r²SCAN run on trigonal ordered Ge₀.₁₂₅Si₀.₈₇₅ (P3m1), -1.5% biaxial strain in the (10-10) plane finished: ΔE vs. the undeformed cell = 6.636 meV atom⁻¹, mean in-plane stress (negative in compression) = -3.523 GPa
WC run on Mg2CdHgTe4 (P3m1), -1% biaxial strain in the (0001) plane finished: ΔE vs. the undeformed cell = 1.559 meV atom⁻¹, mean in-plane stress (negative in compression) = -0.680 GPa